Calculated properties

1. clean tungsten (110) surface, reaction C4H11OSi* → CH3* + C3H8OSi* at a full inhibitor layer of methoxytrimethylsilane (bound by SiMe3(OMe) → SiC4H11O* + ½ H2; 2.7 per nm²), 1.48 nm² cell: transition-state theory on rev-vdW-DF2//r²SCAN+rVV10 (remark: r2SCAN+rVV10 missed its lab check on layers' densities and losses; a product that is written as adsorbed lies loose; other bonds change too; some of the layer's molecules broke further as it was packed; the products may lie far above their lowest places) log10 of the rate constant of the reverse reaction in s⁻¹ at 250 °C 7.6